DFT results

Ba4In2N (I41/amd) by r²SCAN (remark: the magnetic order is undecided) → largest atom-resolved magnetic moment 0.10 μ_B, μ_0M_s 0.04 T, absolute DOS spin polarization at EF 66 %
monoclinic GeS3Sc6 (#12) by r²SCAN → calculated energy gap 0.00 eV
tetragonal In2SnS (indium tin sulfide) (#122) by r²SCAN → mean free path above which phonons carry half of the heat at 300 K (Boltzmann transport, r²SCAN) 88.0 nm, proportion of heat-carrying phonon scattering due to four-phonon interactions in an r2SCAN BTE calculation at 300 K 18.8 %
PdCr2O6 (Pnnm) by r2SCAN+U → largest atom-resolved magnetic moment 1.75 μ_B, μ_0M_s 0.00 T, ferromagnetic stabilization energy relative to the lowest competing magnetic order -3 meV per magnetic atom